Nb1 O7 Y3 (P-1, triclinic), (-112) surface, O termination above O and O; r2SCAN; outer atoms move out from slab middle (O) -0.13 Å
H2 O3 P1 Rb1 (P21/c, monoclinic), calcium atom occupying a rubidium lattice site, site 4e at 0.05 0.02 0.23; r²SCAN with HSE06 band edges; zero phonon line (hole capture at charge -1) 5.62 eV; relaxation energy (hole capture at charge -1) 2.75 eV; emission peak if radiative (hole capture at charge -1) 2.87 eV; emission width at 300 K (hole capture at charge -1) 1.00 eV